We ran RPBE on an unsaturated bond on a Si atom bonded to three O atoms, close to the interface of SiO$_2$ on Si$_{0.75}$Ge$_{0.25}$(110) strained to match Si (4.3 Å into the amorphous SiO2 from interface 2, total charge 0, reaction: Si• + H2 → Si-H + H) (remark: one path at one site in one model; the reactants have a lower arrangement; no saddle lies above both ends; the same calculation in HSE06 missed its lab check) and found that its forward barrier is 0.28 eV. When a Si dangling bond (backed by two O and one Si) near the interface of SiO2 on Si(110) (1.4 Å into the amorphous SiO2 from interface 1, total charge 0, reaction: Si• + HF → Si-F + H) is calculated with r²SCAN (remark: one path at one site in one model; the released atom ends up bonded, not free; more than one step, with one saddle converged; not checked against measurements), the forward barrier is 0.18 eV and the reverse barrier is 1.39 eV. We ran r²SCAN on intact Al–O bond near the amorphous ZrO$_2$/amorphous Al$_2$O$_3$ interface (1.0 Å into the amorphous Al2O3 from interface 1, total charge 0, reaction: among the atoms of Al-O + HF, a step that breaks Zr-F, Zr-F, O-Al, O-H and Al-O and forms O-H, Al-F and Al-F) (remark: one path at one site in one model; a more direct path may be much lower; an end point may not be fully relaxed; not checked against measurements) and found that its forward barrier is 1.42 eV and its reverse barrier is 1.59 eV. We ran r²SCAN on Si dangling bond back-bonded to two Si and one O near the interface of the HfO$_2$/SiO$_2$/Si(001) stack (0.5 Å into the Si from interface 4, the lower (001) face of Si against SiO2, total charge 0, reaction: among the atoms of Si-H + HF, a step that breaks Si-H, O-H and Hf-F and forms Si-F, Hf-H and H-H) (remark: one path at one site in one model; a more direct path may be much lower; the start differs between HSE06 and r2SCAN; not checked against measurements) and found that its forward barrier is 1.65 eV. We ran r²SCAN on a Si dangling bond (back-bonded to two Ge and one O) near the HfO$_2$/SiO$_2$/Si$_{0.75}$Ge$_{0.25}$(001) interface with Si$_{0.75}$Ge$_{0.25}$ strained to Si (0.4 Å into the Si0.75Ge0.25 from interface 4, the lower (001) face of Si0.75Ge0.25 against SiO2, total charge 0, reaction: Si-F + H2O → Si-OH + HF) (remark: one path at one site in one model; not checked against measurements) and found that its forward barrier is 2.50 eV, its reverse barrier is 0.41 eV and its reaction energy (final less initial state) is 2.09 eV. We ran HSE06+D3(BJ) on the nitrogen vacancy near the interface between hexagonal BN and monolayer WSe$_2$ (1.9 Å into the h-BN from interface 1, total charge +2, reaction: H in the N vacancy → the vacancy + H on a nearby anion) (remark: one path at one site in one model; not checked against measurements) and found that its forward barrier is 1.68 eV, its reverse barrier is 1.52 eV and its reaction energy (final less initial state) is 0.16 eV. When intact Zn–O bond near the amorphous HfO$_2$/amorphous InGaZn$_4$O$_7$ interface (0.2 Å into the amorphous HfO2 from interface 1, total charge 0, reaction: Zn-O + H2 → Zn-H + H-O) is calculated with r2SCAN+rVV10 (remark: one path at one site in one model; an end point may not be fully relaxed; the reactants have a lower arrangement; not checked against measurements), the forward barrier is 0.20 eV and the reaction energy (final less initial state) is -0.79 eV. We ran RPBE on an As dangling bond (backed by one As, one Ga and one In) near the interface of Al2O3 on As-terminated In0.5Ga0.5As(001) (1.3 Å into the In0.5Ga0.5As from interface 1, the upper As-terminated (001) face of In0.5Ga0.5As against Al2O3, total charge 0, reaction: As• + H2 → As-H + H) (remark: one path at one site in one model; the released atom ends up bonded, not free; the reactants have a lower arrangement; not checked against measurements) and found that its forward barrier is 0.87 eV. We ran HSE on a Si dangling bond (backed by three O) near the interface of SiO2 on the polar faces of 4H-SiC (4.6 Å into the amorphous SiO2 from interface 1, the Si face, (0001), of 4H-SiC against SiO2, total charge 0, reaction: Si• + H2 → Si-H + H) (remark: one path at one site in one model; this method missed its lab check) and found that its forward barrier is 0.46 eV, its reverse barrier is 0.16 eV and its reaction energy (final less initial state) is 0.30 eV. When an O vacancy near the interface of GeO2 on Ge(001) (0.6 Å into the amorphous GeO2 from interface 1, total charge 0, reaction: Ge-Ge + HF → Ge-F + H-Ge) is calculated with HISS (remark: one path at one site in one model; the bonds that change differ from those named; may include a change elsewhere in the stack; not checked against measurements), the forward barrier is 1.18 eV. When an In DB (neighbors: 2 P, 1 O) near the Al$_2$O$_3$/InP(001) interface (In-terminated InP) (0.5 Å into the InP from interface 1, the upper cation-terminated (001) face of InP against Al2O3, total charge 0, reaction: In• + H2 → In-H + H) is calculated with r²SCAN (remark: one path at one site in one model; the released atom ends up bonded, not free; not checked against measurements), the forward barrier is 1.17 eV. When a Ga dangling bond (two As and one O neighbours) near the interface of Al$_2$O$_3$ on Ga-terminated GaAs(001) (0.5 Å into the GaAs from interface 2, the lower cation-terminated (001) face of GaAs against Al2O3, total charge 0, reaction: Ga• + H2 → Ga-H + H) is calculated with LC-ωPBE (remark: one path at one site in one model; the released atom ends up bonded, not free; not checked against measurements), the forward barrier is 0.65 eV, the reverse barrier is 1.00 eV and the reaction energy (final less initial state) is -0.35 eV.